{"compound": "ordered Zr0.5Ti0.5O2 (001) surface", "space_group": "P2/c", "system": "12.7-Å-thick slab", "method": "PW91", "conduction band minimum below the vacuum level [eV]": 3.86}
{"compound": "ordered W0.5Mo1.5N (100) surface", "space_group": "Imm2", "system": "4.2-Å-thick slab", "method": "DFT-PBEsol", "remark": "doubtful", "average DOS within approximately ±0.2 eV of the Fermi level [states/eV per atom]": 0.944}
{"compound": "gallium tantalate (110) surface", "space_group": "I4_1/amd", "system": "9.1-Å-thick slab", "method": "HSE06@PBE", "VBM depth below vacuum [eV]": 8.82}
{"compound": "Mn1 Pt1", "space_group": "P4/mmm", "system": "neutral Pt on the Mn site (Pt_{Mn}), 32-atom host supercell", "method": "DFT-PBE", "average DOS within approximately ±0.4 eV of the Fermi level [states/eV per atom]": 0.544, "spin polarisation of the electronic states near the Fermi level [%]": 1.35, "total magnetization of the cell [Bohr magnetons]": 3.353, "largest atomic spin magnetic moment [Bohr magnetons]": 3.669}